compound; space group; case; functional; remark; result
FeMnP₂Zr; I4̄m2; neutral P antisite on the Mn site (P_Mn), 25-atom simulation cell; LDA; -; DOS near EF (about ±0.4 eV) 0.585 states/eV per atom
La₄SbTe₇; P4̄m2; -; r2SCAN+rVV10; doubtful; DOS near EF (about ±0.4 eV) 0.178 states/eV per atom
C₄NbTa₂Ti; P4mm; Sc incorporated on the Ta sublattice (Sc_Ta) (site 1 of 2), 1 out of 8; r2SCAN+SOC; -; DOS near EF (about ±0.4 eV) 0.284 states/eV per atom
HfNbNiSi2; C2/m; Co substituting for Ni, 1 in 6; HSE; -; DOS near EF (about ±0.4 eV) 0.374 states/eV per atom
Ge₂NbRu₃; P4/mmm; neutral Ge-site vacancy (V_Ge), 24-atom simulation cell; GGA-PBEsol; -; DOS near EF (about ±0.4 eV) 0.633 states/eV per atom
BaPt4Pd8; C2/m; neutral Pd-on-Pt antisite, 26-atom cell; r2SCAN+D3(BJ)-ATM; -; DOS near EF (about ±0.4 eV) 1.138 states/eV per atom
Ag8Al3Ga3; Pm; -; GGA-PBEsol; -; "DOS near EF (about ±0.4 eV) 0.287 states/eV per atom; alloy formation enthalpy from the R3m parent compounds Ag₄Al₃ and Ag₄Ga₃ 0.240 meV atom⁻¹"
BaAuZnIn; R3m; Hg substituting for In, 1 in 8; r²SCAN; -; DOS near EF (about ±0.4 eV) 0.610 states/eV per atom
CGe₃Y₅; P6₃/mcm; As incorporated on the Ge sublattice (As_Ge), 1 out of 12; GGA-PBEsol; -; DOS near EF (about ±0.4 eV) 0.556 states/eV per atom
Ta3MoZn8; P3m1; neutral Zn vacancy (site 2 of 4), 36-atom cell; HSE; -; DOS near EF (about ±0.4 eV) 0.334 states/eV per atom
SrPt2Zn3; P6/mmm; Zr substituting for Sr, 1 in 6; HSE12; -; DOS near EF (about ±0.4 eV) 0.296 states/eV per atom
BMgPdRh₂; P4/mmm; neutral B-site vacancy (V_B), 30-atom simulation cell; HSE03; -; DOS near EF (about ±0.4 eV) 0.726 states/eV per atom
Ni₆S₂Si; I4mm; Al incorporated on the Si sublattice (Al_Si), 1 out of 4; HSE; -; DOS near EF (about ±0.4 eV) 0.368 states/eV per atom
Pd2InSb; P-6m2; Bi substituting for Sb, 1 in 8; LDA; -; DOS near EF (about ±0.4 eV) 0.489 states/eV per atom
CoGe₂Hf; P4/nmm; Sc incorporated on the Hf sublattice (Sc_Hf), 1 out of 8; rev-vdW-DF2; -; DOS near EF (about ±0.4 eV) 0.536 states/eV per atom
GaIr₄Y₄; C2/m; -; TM; -; DOS near EF (about ±0.4 eV) 0.589 states/eV per atom
La2AgCu3; Fmmm; Pd substituting for Ag, 1 in 6; GGA-PBEsol; -; DOS near EF (about ±0.4 eV) 0.659 states/eV per atom
Au₂Ca₃Sr₄; C2/m; neutral N at an interstitial site (Nᵢ), 27-atom simulation cell; r²SCAN; -; DOS near EF (about ±0.4 eV) 0.801 states/eV per atom
Ni₂Si₂Zr; I4/mmm; -; HSE03; -; DOS near EF (about ±0.4 eV) 0.426 states/eV per atom
Pd₂PtTe₆; P3̄m1; Br incorporated on the Te sublattice (Br_Te) (site 2 of 3), 1 out of 24; HSE; -; DOS near EF (about ±0.4 eV) 0.363 states/eV per atom
Nb₃S₄; P6₃/m; Ga incorporated on the Nb sublattice (Ga_Nb), 1 out of 12; SOGGA; -; DOS near EF (about ±0.4 eV) 0.377 states/eV per atom
CoCuO₃; R3̄; neutral Co antisite on the Cu site (Co_Cu), 40-atom simulation cell; MS-B86bl; -; "DOS near EF (about ±0.4 eV) 0.269 states/eV per atom; spin polarization P close to the Fermi level -7.47 %; net spin magnetic moment per cell 2 μB; maximum local spin moment 0.795 μB"
ordered Sn₀.₅Ge₆.₅C; Cm; neutral Ge-site vacancy (V_Ge) (site 13 of 13), 48-atom simulation cell; HISS; doubtful: a label or description may not fit the structure that was computed; DOS near EF (about ±0.4 eV) 0.132 states/eV per atom
Co3Pt4Ni; I4/mmm; neutral Co vacancy (next to 4 Ni and 8 Pt), 32-atom cell; GGA-PBEsol; -; "DOS near EF (about ±0.4 eV) 1.210 states/eV per atom; spin polarization P close to the Fermi level -43.46 %; net spin magnetic moment per cell 29.9 μB; maximum local spin moment 1.956 μB"
In2Bi2Te5; P-3m1; -; LDA; doubtful; DOS near EF (about ±0.4 eV) 0.364 states/eV per atom
BiCCaLa₂; P4/mmm; B incorporated on the C sublattice (B_C), dopant: B, 25%; vdW-DF-cx; -; DOS near EF (about ±0.4 eV) 0.559 states/eV per atom
CTe₂Y₄; P1̄; -; BEEF-vdW; -; DOS near EF (about ±0.4 eV) 0.686 states/eV per atom
GeLaPtSi; Amm2; -; rev-vdW-DF2; -; DOS near EF (about ±0.4 eV) 0.382 states/eV per atom
NbS₃Se₃W₂; P3m1; neutral Se-site vacancy (V_Se) (site 1 of 3), 36-atom simulation cell; LDA; -; DOS near EF (about ±0.4 eV) 0.158 states/eV per atom
MgNiSi; I4/mmm; Al incorporated on the Si sublattice (Al_Si), 1 out of 10; r²SCAN; -; DOS near EF (about ±0.4 eV) 0.492 states/eV per atom
hexagonal niobium diboride; -; Re incorporated on the Nb sublattice (Re_Nb), 1 out of 8; GGA-PBEsol; -; DOS near EF (about ±0.4 eV) 0.342 states/eV per atom
Nb2W3MoC6; Pmm2; neutral W vacancy (site 3 of 3), 48-atom cell; GGA-PBEsol; -; DOS near EF (about ±0.4 eV) 0.440 states/eV per atom